Simulation summary

Compound  Symmetry  System  Functional  Volume [Å³ per atom]
InSbO3  R3m  at 1.5 GPa  DFT (r2SCAN)  15